According to HSE06, monoclinic Bi1 Sb3 Se2 Sr8 (C2, no. 5) has a theoretical bandgap energy of 1.64 eV.